Computed values

1. tetragonal Nb2Ni [I4/mcm]: OFR2 DOS near E_F (about ±0.2 eV) 1.167 states/eV per atom
2. hexagonal CoIn [P6/mmm]: DFT (PBEsol) DOS near E_F (about ±0.2 eV) 1.321 states/eV per atom, degree of spin polarisation around E_F -69.08 %, maximum atom-resolved spin moment 0.983 μB
3. (100)-oriented tetragonal BaScAu surface [P4/nmm], 7.2 Å slab: HSE06 hybrid DFT DOS near E_F (about ±0.2 eV) 0.961 states/eV per atom
4. MgScZr2 [Pmm2], (110) surface, 5.1 Å film: TM DOS near E_F (about ±0.2 eV) 1.256 states/eV per atom
5. monoclinic Ti2ZrMoSe8 [C2/m], freestanding sheet, 1 monolayer: r²SCAN+rVV10 DOS near E_F (about ±0.2 eV) 0.263 states/eV per atom, degree of spin polarisation around E_F 71.79 %, maximum atom-resolved spin moment 1.615 μB
6. orthorhombic ordered Ba0.75Sr0.25 [Cmcm]: DFT (PBEsol) DOS near E_F (about ±0.2 eV) 1.196 states/eV per atom
7. (110)-oriented tetragonal MgLaYAg surface [P4mm], 7.9 Å slab: HSE06 hybrid DFT DOS near E_F (about ±0.2 eV) 0.752 states/eV per atom
8. Pt2Ni [I4/mmm]: r2SCAN meta-GGA DOS near E_F (about ±0.2 eV) 0.781 states/eV per atom, mean carrier speed at the Fermi energy 5.229 10⁵ m/s, degree of spin polarisation around E_F -51.83 %, maximum atom-resolved spin moment 1.074 μB, orbital moment m_orb of the most strongly magnetic element 0.020 μB
9. Ca4Zn3In [I4/mmm], (100) surface, 5.2 Å film: r2SCAN meta-GGA DOS near E_F (about ±0.2 eV) 0.522 states/eV per atom
10. tetragonal Au2AgAl [P4/mmm]: r2SCAN meta-GGA DOS near E_F (about ±0.2 eV) 0.251 states/eV per atom
11. hexagonal Sc6ZnTe2 [P-62m]: r2SCAN meta-GGA DOS near E_F (about ±0.2 eV) 1.062 states/eV per atom
12. Ba2ZnIn [Fm-3m], (110) surface, 14.5 Å film: r2SCAN meta-GGA DOS near E_F (about ±0.2 eV) 0.879 states/eV per atom
13. tetragonal Hf4NbC5 [I4/m]: r²SCAN+SOC DOS near E_F (about ±0.2 eV) 0.184 states/eV per atom
14. Sr5AgZn4 [P4/mmm], (110) surface, 8.1 Å film: HSE06 hybrid DFT DOS near E_F (about ±0.2 eV) 0.740 states/eV per atom
15. (101)-oriented tetragonal Sc3PdGa2 surface [P4/mmm], 12.6 Å slab: HSE06 hybrid DFT DOS near E_F (about ±0.2 eV) 0.432 states/eV per atom
16. (010)-oriented orthorhombic PtNi2B surface [Cmcm], 8.3 Å slab: MS0 DOS near E_F (about ±0.2 eV) 0.688 states/eV per atom
17. (0001)-oriented rhombohedral ScFe6Ge4 surface [R-3m], 6.5 Å slab: vdW-DF2 (remark: not the ground state) DOS near E_F (about ±0.2 eV) 1.168 states/eV per atom, degree of spin polarisation around E_F -7.22 %, maximum atom-resolved spin moment 2.137 μB
18. monoclinic ZrNbTe4 [C2/m], freestanding sheet, thickness of 2 layers: r2SCAN meta-GGA DOS near E_F (about ±0.2 eV) 0.545 states/eV per atom
19. (101)-oriented tetragonal Nb4Mo surface [I4/m], 8.8 Å slab: HSE06 hybrid DFT DOS near E_F (about ±0.2 eV) 0.805 states/eV per atom
20. (101)-oriented tetragonal Zr4AuAg surface [P4/mmm], 12.5 Å slab: r2SCAN meta-GGA DOS near E_F (about ±0.2 eV) 0.773 states/eV per atom
21. NbRhAl2, (110)-oriented film, around 8 Å in thickness, indices relative to the ordered structure's axes, outermost Al exchanged for Ru: HSE06 hybrid DFT DOS near E_F (about ±0.2 eV) 0.561 states/eV per atom
22. CaNbO3 [R3c], (11-20) surface, 8.3 Å film: HSE06 hybrid DFT DOS near E_F (about ±0.2 eV) 0.236 states/eV per atom
23. (001)-oriented tetragonal InAl8 surface [I4/mmm], 6.0 Å slab: HSE06 hybrid DFT (remark: doubtful) DOS near E_F (about ±0.2 eV) 0.422 states/eV per atom
24. (001)-oriented monoclinic Sc2Hf2N3 surface [C2/m], 10.8 Å slab: r2SCAN meta-GGA DOS near E_F (about ±0.2 eV) 0.386 states/eV per atom